Computed values

Formula & Symmetry & System & Method & Remark & Formation energy [eV] \\
\hline
LuCoH$_{3}$ & #63 & neutral Co-site vacancy, 30-atom cell, chemical potentials of the pure elements & PET-OMat-S (machine-learned potential) & - & 1.1 \\
Ca$_{2}$SnBi$_{4}$ & #139 & neutral Ca-site vacancy, 28-atom cell, chemical potentials of the pure elements & PBEsol & doubtful & 2.3 \\
ZrTa$_{2}$MoS$_{8}$ & #25 & neutral S-site vacancy (next to 1 Ta and 2 Zr), 24-atom cell, chemical potentials of the pure elements & r2SCAN & doubtful: it includes the strain energy of another functional's geometry & 2.4 \\
ordered Mg$_{0.25}$Cd$_{0.75}$Te & #121 & neutral Te-site vacancy, 32-atom cell, chemical potentials of the pure elements & HSE06 & doubtful: it includes the strain energy of another functional's geometry & 3.2 \\